DFT results

r2SCAN+rVV10 gives amorphous H40Si37B18C5 at 2.195 g/cm³ (remark: a learned potential made the glass) an elastic modulus of 107 GPa, an average CN of 4.60, an average bond distance of 2.107 angstrom, a formation energy per atom of 0.168 eV atom⁻¹ and a hydrostatic pressure P of 8.2 GPa.

r²SCAN predicts that melt-quenched amorphous As12Ge32Se28Te28 (remark: a learned potential made the glass) has a static relative permittivity ε_r of 15.0.

r2SCAN+rVV10 predicts that melt-quenched amorphous Zn0.64Ga0.31Si0.05O1.205 (remark: a learned potential made the glass) has a gravimetric density of 5.144 g/cm^3, an elastic modulus of 89.5 GPa, an average cation coordination number of 4.22, an average bond distance of 1.931 angstrom and a formation energy per atom of -1.81 eV atom⁻¹.

r2SCAN+rVV10 gives melt-quenched amorphous Ti0.56Ta0.34Te0.1O2.17 (remark: a learned potential made the glass) a gravimetric density of 5.501 g/cm^3, an elastic modulus of 95.6 GPa, an average cation coordination number of 5.46, an average bond distance of 1.940 angstrom and a formation energy per atom of -2.97 eV atom⁻¹.